First-principles data

We ran DFT-PBE on ordered Nb₀.₅Ta₀.₅Al₃ (C2/m) (ε_biax = -2% in the (001) plane) and found that its maximum distance from Al to its first-shell neighbors is 2.912 angstrom and its out-of-plane strain ε_⊥ for the (001) orientation is 1.190 %. When ordered W₀.₅Mo₀.₅S₂ (P6̄m2) is calculated with optB86b-vdW, the calculated E_g (direct) is 1.556 eV. Measurements on W0.5Mo0.5S2 (alloy, P63/mmc) find a smallest direct gap of 1.86 eV (300 K, A exciton transition energy, exciton binding not added). We ran revPBE on AuNiPdSn (P3m1) and found that its atomic volume is 17.9 Å³/atom. We ran PET-OMAD-S (machine-learned potential) on PbZn₂PAs (P4mm) (remark: without LO-TO splitting) and found that its top zone-centre optical mode is 227 cm-1. We ran PBE+D3(BJ) on InBi3Te3 (R3m) (+3% biaxial strain in the (0001) plane, other dimensions held) (remark: doubtful: the average over energy may be far from the value at the Fermi level itself, and can even change the other way) and found that its density of states within about 0.2 eV of the Fermi energy is 0.462 states/eV per atom. We ran DFT (LDA) on TiMo (Cmmm) (under uniaxial strain of +2% in the [001] direction) and found that its atomic volume is 15.1 Å³/atom. When HgZn5S6 (P3m1) is calculated with MS2, the harmonic mean of the directional hole effective masses is 0.583 mₑ. When MnPt5Ni6 (P4/mmm) (+2% biaxial strain in the (001) plane, other dimensions held) is calculated with DFT-r2SCAN, the density of states within about 0.4 eV of the Fermi energy is 0.958 states/eV per atom, the spin polarization near E_F is -58.11 %, the max. atomic spin moment m_s is 3.823 Bohr magnetons, the total energy per atom referenced to zero strain is 14.72 meV per atom and the mean biaxial stress (tension positive) is 8.672 GPa. When ordered In₀.₅Al₁.₅O₃ (R3) is calculated with DFT-PBEsol, the electron band mass is 0.36 mₑ. When NaLaHf2O6 (P4/mmm) is calculated with MACE-MPA-0+D3(BJ) (machine-learned potential), the bulk modulus K is 179 GPa. When InGa₂Al₃N₆ (Cm) (+1% axial strain along [001] at fixed cross-section) is calculated with HSE06@PBE, the calculated E_g (direct) is 3.140 eV. When ordered Hf₀.₇₅Ti₀.₂₅O₂ (P4̄m2) is calculated with DFT-r2SCAN (remark: doubtful: it includes the strain energy of another functional's geometry), the ΔE_f is -3.58 eV per atom. We ran DFT-PBE on Fe2Ru3Ni3 (Pmmm) (+1.2% uniaxial strain along [010]) and found that its density of states within about 0.2 eV of the Fermi energy is 1.098 states/eV per atom, its spin polarization near E_F is 1.79 % and its max. atomic spin moment m_s is 2.383 Bohr magnetons. When ordered Ge₀.₂₅Sn₀.₅Si₀.₂₅O₂ (Cmm2) is calculated with DFT-PBEsol, the ΔE_f is -1.97 eV per atom. When ZnO (P4₂/mnm) is calculated with DFT (LDA), the bulk modulus K is 149 GPa. In the lab, ZnO (wurtzite, P63mc) shows a bulk modulus of 143 GPa. When hexagonal WC is calculated with PBE+SOC, the density of states within about 0.2 eV of the Fermi energy is 0.154 states/eV per atom and the Fermi velocity averaged over the Fermi surface is 4.644 10⁵ m/s.